Simulation summary

compound	space group	functional	reflectance (450 nm) [%]	reflectance (550 nm) [%]	reflectance (633 nm) [%]	reflectance (650 nm) [%]
Ga4 Ge2 Sr3	C2/m	r²SCAN	44	46	42	40
Ba2 Ga3 Mg1 Sn4	P-4m2	r²SCAN	61	59	56	56
Ba1 Cu2 Ni3	P6/mmm	r²SCAN	52	56	58	57
Cu3 Te4	C2/m	r²SCAN	41	77	81	81
Ag2 Sc2 Zn15	R-3m	r²SCAN	57	53	54	55
Ag1 Ca5 Pt4	P4/mmm	r²SCAN	61	72	75	75
Zn4GaAl	Pmmm	r²SCAN	84	77	81	84
Au5 Ge1 Mg6	Cmmm	r²SCAN	86	86	86	87
Ag1 Sn1 Sr1 Zn2	Imm2	r²SCAN	53	54	56	56
B4 Mo1 Ti1	Immm	r²SCAN	53	66	70	70
Y2ThRu3	P-3m1	r²SCAN	43	45	45	46
Hf1 Ni6 Si4	P-6m2	r²SCAN	45	46	49	49
Ag1 Ba1 Ga2 Ge1	Imm2	r²SCAN	54	58	53	52
Au2 La1 Zn4	Cmmm	r²SCAN	62	64	61	62
Tm4Ir7Ge6	Im-3m	r²SCAN	51	49	47	46
Ga2 La1 Rh1	P2_1/m	r²SCAN	51	53	55	55
Ir1 Se4 V1	Cm	r2SCAN+rVV10	44	41	40	40
B4 Ti3 Zn1	Pmmm	r²SCAN	48	48	55	55
Ga1 Ru5 Sc2 Si2	P4/mbm	r²SCAN	48	45	44	43
Rh9 Ta2 Zn1	P4/mmm	r²SCAN	59	62	62	61
Al1 B3 Ni6	Cmc2_1	r²SCAN	41	49	53	53
Mn1 Ti2 Zr1	Immm	r²SCAN	59	59	59	60
Pd4 Sn1 Ti1	C2/m	r²SCAN	61	55	53	53
B2 Nd1 Rh3	P6/mmm	r²SCAN	45	50	58	59
ZrPdAg	P63/mmc	r²SCAN	37	44	52	55
Mg3Rh2Ga3	Cmcm	r²SCAN	52	51	55	56
TlCd3O4	Pmn21	r²SCAN	18	9	14	15
B7 Sc3 W1	Cmcm	r²SCAN	43	43	45	45
Sr2Pd3Cu	R-3m	r²SCAN	49	56	54	52
Sc3ZrCo4	P4/mmm	r²SCAN	51	47	45	45
Ca2 Ge3 Pt2	Cmcm	r²SCAN	46	46	44	44
In5 La1 Rh2	Immm	r²SCAN	49	49	55	56